Simulation summary

Crystal	Case	Method	Remark	Isotropic ¹³C hyperfine coupling a [MHz]	Axial ¹³C hyperfine coupling b (A∥ = a + 2b) [MHz]
4H-SiC	P–Mg complex (P_C–Mg_Si), 4H polytype, charge +1, spin 1, on the quasi-cubic site of C and the quasi-cubic site of Si, about Cs symmetry, nucleus: C with 4 Si at 1.87 to 1.90 Å, 2.84 Å from the atom with the most spin, mean of 2 alike	r²SCAN on HSE06 geometries	in a test radical the isotropic part was over 25% off the all-electron value	9.20	4.43
cubic diamond (C)	Be on a lattice site, charge 0, spin 1, about Cs symmetry, nucleus: C with 4 C at 1.50 to 1.55 Å, 1.5 Å from the atom with the most spin, mean of 2 alike, the lower in isotropic coupling's size of 2 such	r²SCAN on HSE06 geometries	in a test radical the isotropic part was over 25% off the all-electron value	-3.32	1.62